[BLYP] BaSrBiCl (P4/mmm): softest optical mode frequency at q = 0 (negative if unstable) = 12.16 cm^-1